Relaxed structures from a DFT study of SiH2I adsorbed on Si-terminated C54-TiSi2(111) precovered with 10.3 CH3 per nm²

They can include metastable forms and reference structures, such as a clean host or a free molecule. Learned potentials proposed many of the starting structures, and made any amorphous part.

A slab (C14H44ISi49Ti24), relaxed in rev-vdW-DF2 with the first 30 atoms held:
132
Lattice="11.8869 0 0 -3.2621 11.4608 0 0 0 25" pbc="T T F"
Si 0.07 2.651 6
Si 6.014 2.651 6
Si 2.945 6.471 6
Si 8.889 6.471 6
Si -0.123 10.292 6
Si 5.82 10.292 6
Si 3.042 1.896 6.934
Si 8.986 1.896 6.934
Si -0.026 5.716 6.934
Si 5.917 5.716 6.934
Si 2.849 9.536 6.934
Si 8.792 9.536 6.934
Ti 5.072 0.384 7.256
Ti 11.016 0.384 7.256
Ti 2.004 4.204 7.256
Ti 7.947 4.204 7.256
Ti -1.065 8.024 7.256
Ti 4.879 8.024 7.256
Ti -0.968 3.448 8.19
Ti 4.975 3.448 8.19
Ti 1.907 7.269 8.19
Ti 7.85 7.269 8.19
Ti -1.162 11.089 8.19
Ti 4.782 11.089 8.19
Si 1.062 1.936 8.512
Si 7.005 1.936 8.512
Si 3.937 5.757 8.512
Si 9.88 5.757 8.512
Si 0.868 9.577 8.512
Si 6.812 9.577 8.512
Si 4.031 1.22 9.405
Si 0.919 5.028 9.446
Si -2.144 8.834 9.439
Si 3.77 8.819 9.447
Si 9.999 1.229 9.463
Si 6.889 4.975 9.483
Si 2.683 11.09 9.648
Si 2.924 3.417 9.672
Si -0.136 7.26 9.712
Si 5.777 7.261 9.742
Si 8.671 11.091 9.694
Si 8.911 3.429 9.761
Si -0.208 10.339 10.525
Si 5.798 10.362 10.541
Si 2.805 6.524 10.564
Si 8.75 6.513 10.636
Si -0.064 2.651 10.731
Si 5.944 2.701 10.745
Ti 7.901 1.107 10.866
Ti 2.099 1.186 11.055
Ti 4.786 4.973 11.06
Ti -1.087 5.051 11.087
Ti 7.756 8.825 11.095
Ti 1.772 8.805 11.219
Ti 1.924 4.317 11.753
Ti -1.235 8.043 11.835
Ti 4.956 0.298 11.9
Ti 10.86 0.352 11.891
Si 3.848 10.39 11.94
Ti 7.954 4.048 11.986
Ti 4.807 7.98 12.028
Si -2.194 10.442 12.223
Si 3.924 2.694 12.29
Si 6.757 6.328 12.286
H 1.358 1.671 12.836
Si 10.594 3.119 12.844
Si 0.535 6.266 12.787
Si 0.105 10.003 13.049
Si 8.909 1.576 13.144
C 2.085 2.496 13.128
Si 6.172 10.035 13.12
Si 3.223 5.981 13.214
Si 9.341 5.864 13.273
H 2.039 8.422 13.265
H 1.401 3.354 13.381
H 8.326 8.309 13.503
C 2.973 7.883 13.594
H 3.786 8.67 13.604
H -1.79 8.43 13.719
C 9.218 7.734 13.816
H 7.241 3.065 13.943
H 5.991 4.351 13.895
H 2.069 11.071 13.909
H 11.428 0.316 13.979
C -2.789 11.15 13.959
H 2.415 2.201 14.129
C 6.175 6.908 14.055
H 5.354 7.649 14.167
H 6.854 0.439 14.293
H 1.257 0.298 14.429
Si 5.008 2.152 14.371
C 5.79 0.438 14.507
C 6.343 3.477 14.454
C -0.444 3.136 14.595
H 5.849 6.036 14.627
H 7.01 7.371 14.584
H 8.88 10.297 14.622
H 0.276 3.947 14.733
C 0.36 6.59 14.705
H 2.82 7.846 14.685
H 0.063 2.187 14.809
H 9.165 7.668 14.916
C 3.515 5.441 15.039
H -0.602 7.044 14.962
C 0.054 9.906 14.989
C 8.789 1.41 15.065
H 4.258 4.647 15.136
C 9.17 5.223 15.095
H 1.129 7.261 15.1
H 8.981 4.15 15.161
H 0.437 5.654 15.274
H 8.312 0.48 15.396
H 10.672 3.264 15.36
H 2.562 5.046 15.429
H -0.752 9.26 15.363
H 1.009 9.518 15.376
H -0.092 10.905 15.419
H 5.642 0.08 15.54
H 9.806 1.4 15.471
H 8.245 2.232 15.549
H 6.649 3.787 15.464
H 8.285 5.741 15.501
Si 6.56 9.767 15.573
H 10.028 5.472 15.736
H 3.822 6.27 15.694
C 3.915 2.192 15.928
H 3.346 1.256 16.031
H 3.215 3.029 16.015
H 7.482 8.681 16.05
H 7.093 10.969 16.282
H 4.605 2.239 16.788
I 4.465 9.262 16.902

A slab (C14H44ISi49Ti24), relaxed in rev-vdW-DF2 with the first 30 atoms held:
132
Lattice="11.8869 0 0 -3.2621 11.4608 0 0 0 25" pbc="T T F"
Si 0.07 2.651 6
Si 6.014 2.651 6
Si 2.945 6.471 6
Si 8.889 6.471 6
Si -0.123 10.292 6
Si 5.82 10.292 6
Si 3.042 1.896 6.934
Si 8.986 1.896 6.934
Si -0.026 5.716 6.934
Si 5.917 5.716 6.934
Si 2.849 9.536 6.934
Si 8.792 9.536 6.934
Ti 5.072 0.384 7.256
Ti 11.016 0.384 7.256
Ti 2.004 4.204 7.256
Ti 7.947 4.204 7.256
Ti -1.065 8.024 7.256
Ti 4.879 8.024 7.256
Ti -0.968 3.448 8.19
Ti 4.975 3.448 8.19
Ti 1.907 7.269 8.19
Ti 7.85 7.269 8.19
Ti -1.162 11.089 8.19
Ti 4.782 11.089 8.19
Si 1.062 1.936 8.512
Si 7.005 1.936 8.512
Si 3.937 5.757 8.512
Si 9.88 5.757 8.512
Si 0.868 9.577 8.512
Si 6.812 9.577 8.512
Si 4.034 1.22 9.409
Si 6.911 4.995 9.436
Si 3.782 8.824 9.421
Si 9.929 1.237 9.475
Si 0.965 5.01 9.457
Si -2.161 8.858 9.453
Si 5.768 7.245 9.634
Si 2.918 3.415 9.697
Si -0.148 7.25 9.724
Si 2.706 11.069 9.669
Si 8.629 11.125 9.704
Si 8.923 3.457 9.838
Si -0.208 10.323 10.458
Si 5.659 10.284 10.514
Si 6.07 2.768 10.592
Si -0.011 2.649 10.771
Si 2.834 6.514 10.772
Si 8.761 6.556 10.767
Ti 4.854 4.94 10.949
Ti 1.784 8.843 11.036
Ti 7.667 8.831 11.034
Ti 7.862 1.048 11.065
Ti 2.124 1.166 11.104
Ti -1.078 5.063 11.053
Ti 4.763 7.992 11.789
Ti 5.076 0.384 11.873
Ti 10.697 0.364 11.874
Ti 1.993 4.267 11.908
Ti -1.185 8.102 11.912
Si 4.069 2.728 12.116
Ti 7.971 4.139 12.1
Si 6.708 6.405 12.166
Si -2.359 10.509 12.193
Si 0.788 6.447 12.268
Si 3.701 10.231 12.364
Si 10.623 3.17 12.799
Si -0.084 10.496 12.909
H 1.759 1.555 13.035
Si 6.092 9.845 13.044
Si 6.382 2.305 13.176
C 2.456 2.424 13.24
Si 8.898 1.735 13.324
Si 9.777 5.907 13.287
H 9.399 8.67 13.287
H 3.256 7.904 13.452
H 1.818 3.263 13.624
H 4.752 6.894 13.741
H -0.29 8.387 13.72
C 0.463 7.563 13.802
H 11.145 0.293 13.892
C 6.881 5.594 13.938
C 9.277 7.706 13.859
C -3.038 11.184 13.906
H 8.191 7.735 14.004
H 7.419 4.606 14.073
C 3.759 7.19 14.141
H 1.358 8.119 14.111
C 2.98 10.685 14.106
H 2.097 11.368 14.11
H 2.982 2.118 14.159
H 5.859 5.341 14.23
H 0.949 0.385 14.392
Si 2.734 5.604 14.377
H 0.353 2.283 14.548
C -0.27 3.178 14.455
H 4.604 3.868 14.476
H 0.366 4.067 14.537
H 0.108 6.954 14.641
H 2.65 9.77 14.621
H 8.639 10.344 14.582
H 7.304 6.244 14.713
H 3.742 11.186 14.713
H -2.121 7.87 14.832
C -0.23 10.479 14.844
C 6.148 9.457 14.946
H 3.937 7.723 15.087
H 6.396 8.394 15.094
H 2.907 0.04 15.225
C 9.242 1.346 15.178
C 3.933 4.384 15.175
C 9.813 5.369 15.157
H -1.084 9.877 15.186
H 10.312 1.144 15.313
H 10.943 3.177 15.313
H 9.431 4.351 15.291
H 0.681 10.082 15.309
H 5.159 9.623 15.397
H 8.702 0.463 15.526
H 6.875 10.062 15.505
H -1.081 5.432 15.623
Si 6.242 2.195 15.71
H 3.335 3.628 15.7
H 9.148 6.041 15.716
H 8.99 2.184 15.843
H 4.53 4.898 15.947
C 1.782 5.941 16.026
H 0.972 5.225 16.229
H 1.384 6.956 16.15
H 6.685 3.521 16.263
H 7.098 1.184 16.373
H 2.529 5.79 16.822
I 4.285 1.554 17.209

A slab (C14H42Si48Ti24), relaxed in rev-vdW-DF2 with the first 30 atoms held:
128
Lattice="11.8869 0 0 -3.2621 11.4608 0 0 0 25" pbc="T T F"
Si 0.07 2.651 6
Si 6.014 2.651 6
Si 2.945 6.471 6
Si 8.889 6.471 6
Si -0.123 10.292 6
Si 5.82 10.292 6
Si 3.042 1.896 6.934
Si 8.986 1.896 6.934
Si -0.026 5.716 6.934
Si 5.917 5.716 6.934
Si 2.849 9.536 6.934
Si 8.792 9.536 6.934
Ti 5.072 0.384 7.256
Ti 11.016 0.384 7.256
Ti 2.004 4.204 7.256
Ti 7.947 4.204 7.256
Ti -1.065 8.024 7.256
Ti 4.879 8.024 7.256
Ti -0.968 3.448 8.19
Ti 4.975 3.448 8.19
Ti 1.907 7.269 8.19
Ti 7.85 7.269 8.19
Ti -1.162 11.089 8.19
Ti 4.782 11.089 8.19
Si 1.062 1.936 8.512
Si 7.005 1.936 8.512
Si 3.937 5.757 8.512
Si 9.88 5.757 8.512
Si 0.868 9.577 8.512
Si 6.812 9.577 8.512
Si 4.025 1.229 9.414
Si -2.148 8.83 9.431
Si 3.762 8.817 9.44
Si 10.002 1.244 9.466
Si 0.926 5.021 9.455
Si 6.895 4.976 9.496
Si 2.674 11.107 9.623
Si 2.937 3.424 9.69
Si 5.769 7.249 9.734
Si -0.146 7.251 9.711
Si 8.665 11.085 9.691
Si 8.907 3.424 9.778
Si -0.249 10.324 10.496
Si 5.77 10.337 10.459
Si 2.803 6.527 10.601
Si -0.042 2.661 10.733
Si 8.759 6.526 10.669
Si 5.961 2.692 10.764
Ti 7.924 1.073 10.938
Ti 7.735 8.825 11.014
Ti 2.112 1.171 11.109
Ti 4.817 5.002 11.099
Ti -1.086 5.054 11.085
Ti 1.713 8.803 11.152
Ti 1.948 4.309 11.776
Ti -1.227 8.057 11.836
Ti 4.924 0.33 11.856
Ti 10.869 0.408 11.866
Si 3.694 10.335 11.859
Ti 7.958 4.078 11.997
Ti 4.754 7.958 11.995
Si 3.953 2.707 12.338
Si -2.279 10.414 12.278
Si 6.802 6.404 12.351
Si 0.586 6.296 12.721
Si 5.982 10.165 12.775
H 1.393 1.671 12.91
Si 10.629 3.205 12.881
Si 0.05 10.11 13.008
Si 8.955 1.669 13.163
C 2.109 2.509 13.185
Si 3.301 5.962 13.246
H 1.426 3.368 13.431
Si 9.323 5.829 13.358
H 2.049 8.353 13.375
C 2.974 7.852 13.735
H 8.624 8.346 13.699
H 3.764 8.651 13.702
H -1.488 8.222 13.844
H 11.339 0.392 13.964
H 7.312 3.054 14.046
H 6.114 4.385 14.046
C 9.435 7.668 13.984
C -2.94 11.144 13.994
H 2.127 11.093 13.957
C 6.295 7.139 14.114
H 2.453 2.226 14.187
H 5.39 7.771 14.195
H 6.909 0.461 14.324
Si 5.055 2.162 14.416
H 1.13 0.236 14.492
H 7.085 7.761 14.548
C 5.848 0.447 14.562
C -0.425 3.238 14.64
C 6.411 3.459 14.557
C 0.443 6.578 14.654
H 8.607 10.329 14.652
H 0.137 2.315 14.834
H 0.241 4.094 14.799
H 6.106 6.281 14.772
H 2.825 7.748 14.821
H 0.516 7.636 14.927
H -0.524 6.218 15.012
C -0.002 10.055 14.956
C 8.939 1.223 15.053
H 4.464 4.65 15.116
C 3.682 5.406 15.054
H 9.425 7.578 15.081
H 8.629 0.177 15.202
H 8.909 4.084 15.241
C 9.1 5.157 15.173
H 1.21 6.036 15.22
H -0.826 9.443 15.349
H 9.961 1.302 15.446
H 10.676 3.292 15.399
H 0.945 9.662 15.355
H -0.125 11.07 15.351
H 2.773 4.959 15.485
H 8.2 5.683 15.535
H 5.717 0.105 15.603
H 6.707 3.699 15.59
H 8.291 1.864 15.668
H 3.976 6.243 15.706
H 9.922 5.41 15.86
C 3.975 2.206 15.987
H 3.386 1.285 16.1
H 3.298 3.059 16.09
H 4.681 2.235 16.836
